PET-MAD-S 1.6 (machine-learned potential) gives ZrScSi$_{2}$Sb$_{2}$ (space group P4mm, tetragonal) a lowest optical phonon frequency at Γ (imaginary shown as negative) of 92.93 cm-1. DFT (PBEsol) predicts that CdBaOPo (space group P6$_{3}$mc, hexagonal) has a lowest optical phonon frequency at Γ (imaginary shown as negative) of 29.28 cm-1. DFT (PBEsol) predicts that Cs2Sr2PBi (space group P4mm) (+3% biaxial strain in the (100) plane) has a lowest optical phonon frequency at Γ (imaginary shown as negative) of 17.96 cm-1. SevenNet-0+D3(BJ) (machine-learned potential) gives ZrP2O6F2 (space group P-3m1) (+3% biaxial strain in the (0001) plane, other dimensions held) a lowest optical phonon frequency at Γ (imaginary shown as negative) of 65.22 cm-1. DFT (PBEsol) gives intermetallic Au$_{3}$Cu$_{5}$ (space group Cmmm, orthorhombic) (biaxial ε$_{∥}$ = +2.4%, (001) plane) a lowest optical phonon frequency at Γ (imaginary shown as negative) of 68.87 cm-1. DFT (PBEsol) gives the calcium lead sulfide Ca$_{2}$PbS$_{3}$ (space group P-3m1, trigonal) (remark: doubtful) a lowest optical phonon frequency at Γ (imaginary shown as negative) of 63.17 cm-1. DFT (PBEsol) predicts that CsRbCd2As2 (space group P4mm) has a lowest optical phonon frequency at Γ (imaginary shown as negative) of 53.24 cm-1, a lattice thermal conductivity at room temperature, averaged over x, y and z of 1.673 W/m-K, a κ$_{lat}$ ⊥ c at room temperature of 2.216 W/m-K and a Tr(κ$_{L}$)/3 at room temperature with zero isotopic mass variance of 1.677 W/m-K. DFT (PBEsol) gives Na$_{2}$SCl$_{4}$IBr (space group I4, tetragonal) a lowest optical phonon frequency at Γ (imaginary shown as negative) of 26.70 cm-1, a mean high-frequency relative permittivity of 5.088, a n$_{∞}$ (orientational average) of 2.256 and a birefringence (n$_{e}$ − n$_{o}$) of 0.842. rVV10 predicts that Mo$_{3}$S$_{3}$Se$_{2}$Te (space group Cm, monoclinic) (biaxial ε$_{∥}$ = -1.5%, (001) plane) has a lowest optical phonon frequency at Γ (imaginary shown as negative) of 93.80 cm-1. DFT (PBEsol) predicts that CaSnAs2 (space group I-42d) has a lowest optical phonon frequency at Γ (imaginary shown as negative) of 54.17 cm-1. DFT (r2SCAN) gives Ga5P4As (space group R3m) a lowest optical phonon frequency at Γ (imaginary shown as negative) of 54.58 cm-1. rVV10 predicts that Rb2ZrCl6 (space group R-3) has a lowest optical phonon frequency at Γ (imaginary shown as negative) of 18.45 cm-1. DFT (LDA) gives Rb$_{3}$TeF (space group Pm-3m, cubic) a lowest optical phonon frequency at Γ (imaginary shown as negative) of 51.33 cm-1. SevenNet-l3i5 (machine-learned potential) gives the hafnium molybdenum vanadium nitride Hf$_{2}$MoVN$_{2}$ (space group Pm, monoclinic) a lowest optical phonon frequency at Γ (imaginary shown as negative) of 78.72 cm-1. hybrid DFT (HSE06) gives intermetallic TiTa$_{4}$ (space group R-3m, rhombohedral) (biaxial ε$_{∥}$ = -2.4%, (0001) plane) a lowest optical phonon frequency at Γ (imaginary shown as negative) of 83.04 cm-1. PBEsol+D3 predicts that the magnesium zinc selenide Mg$_{3}$Zn$_{2}$Se$_{5}$ (space group I-4m2, tetragonal) has a lowest optical phonon frequency at Γ (imaginary shown as negative) of 38.30 cm-1. DFT (r2SCAN) predicts that the cadmium lanthanum oxide CdLa$_{3}$O (space group Pm-3m, cubic) (uniaxially strained by -1% along [110]) has a lowest optical phonon frequency at Γ (imaginary shown as negative) of 62.51 cm-1. DFT (PBEsol) predicts that W$_{2}$CSi (space group Pmn2$_{1}$, orthorhombic) has a lowest optical phonon frequency at Γ (imaginary shown as negative) of 83.94 cm-1. DFT (r2SCAN) gives FeNiCu2 (space group P4mm) a lowest optical phonon frequency at Γ (imaginary shown as negative) of 136.8 cm-1. DFT (PBEsol) predicts that GaLaSeS (space group Pm, monoclinic) has a lowest optical phonon frequency at Γ (imaginary shown as negative) of 81.29 cm-1, a mean high-frequency relative permittivity of 12.63 and a n$_{∞}$ (orientational average) of 3.554. optB88-vdW predicts that the barium lead fluoride Ba$_{2}$PbF$_{6}$ (space group Immm, orthorhombic) (biaxial ε$_{∥}$ = -0.8%, (010) plane) has a lowest optical phonon frequency at Γ (imaginary shown as negative) of 61.71 cm-1. DFT (PBEsol) gives the magnesium lutetium carbide MgLu$_{2}$C$_{2}$ (space group P-3m1, trigonal) a lowest optical phonon frequency at Γ (imaginary shown as negative) of 145.2 cm-1. SevenNet-0 (machine-learned potential) gives ZnCrO3 (space group R-3) a lowest optical phonon frequency at Γ (imaginary shown as negative) of -84.22 cm-1. AM05 gives Cs2AuAs (space group Cmcm) a lowest optical phonon frequency at Γ (imaginary shown as negative) of 27.77 cm-1.